Calculated properties

1. δ-uranic oxide: r²SCAN+rVV10 formation energy per atom -3.20 eV per atom; vs measured: formation enthalpy = -291.5 kcal/mol (δ, cubic, 298 K)
2. PaAs [Fm-3m]: r²SCAN formation energy per atom -1.21 eV per atom
3. RePt3 [P63/mmc]: r²SCAN formation energy per atom -0.09 eV per atom
4. DyCoGe3 [I4mm]: r²SCAN formation energy per atom -0.48 eV per atom
5. CaScSi [Pnma]: r²SCAN formation energy per atom -0.56 eV per atom
6. CuSe3Br [Pmna]: r²SCAN+rVV10 formation energy per atom -0.18 eV per atom
7. Zr3Tl2N2 [P63mc]: r²SCAN+rVV10 formation energy per atom -1.13 eV per atom
8. DyAl2Si2 [P-3m1]: r²SCAN formation energy per atom -0.42 eV per atom
9. Cd(OH)2·2H2O [C2/m]: r²SCAN+rVV10 formation energy per atom -1.05 eV per atom
10. CaMgSi (calcium magnesium silicide) [P4/nmm]: r²SCAN formation energy per atom -0.48 eV per atom
11. Pd3SnH [Pm-3m]: r²SCAN+rVV10 formation energy per atom -0.40 eV per atom
12. La3AsS3 [Cc]: r²SCAN+rVV10 formation energy per atom -2.35 eV per atom
13. Pb2CdF6 [Immm]: r²SCAN formation energy per atom -2.52 eV per atom
14. CmS [Fm-3m]: r²SCAN formation energy per atom -2.15 eV per atom
15. Ag3PO4 (trisilver phosphate) [P-43n]: r²SCAN formation energy per atom -1.22 eV per atom; vs measured: formation enthalpy = -1005 kJ/mol (298 K)
16. LiSr3NbO6 [R-3c]: r²SCAN formation energy per atom -3.01 eV per atom
17. Cs2Li5Pt10 [Amm2]: r²SCAN formation energy per atom -0.53 eV per atom
18. Co3P4 [C2/m]: r²SCAN formation energy per atom -0.43 eV per atom
19. BiZnO2Cl [P21/m]: r²SCAN+rVV10 formation energy per atom -1.49 eV per atom
20. BaPt2Ge2 [I4/mmm]: r²SCAN formation energy per atom -0.77 eV per atom
21. TlSrF5 [C2/c]: r²SCAN+rVV10 formation energy per atom -3.06 eV per atom
22. Ti5AlGe2 [Cmcm]: r²SCAN formation energy per atom -0.61 eV per atom
23. BPSe2S2 [P-4]: r²SCAN+rVV10 formation energy per atom -0.24 eV per atom
24. LiCaH3 [P4/mbm]: r²SCAN formation energy per atom -0.56 eV per atom
25. ZrIrZn [Pnma]: PBEsol formation energy per atom -0.63 eV per atom
26. Pt3Au2 [P-3m1]: r²SCAN formation energy per atom 0.03 eV per atom
27. Fe5AlSi4 [Cmmm]: r²SCAN formation energy per atom -0.29 eV per atom
28. EuAlF5 [C2/m]: r²SCAN formation energy per atom -3.93 eV per atom
29. Lu2Zr3Pt3 [Ama2]: r²SCAN formation energy per atom -1.00 eV per atom
30. BiICl2 [C2/m]: vdW-DF3-opt2 formation energy per atom -0.90 eV per atom
31. Ac3Mg3Ni2Ag [P-62m]: r²SCAN formation energy per atom -0.20 eV per atom
32. RbCu2Br3 [Cmcm]: r²SCAN+rVV10 formation energy per atom -0.90 eV per atom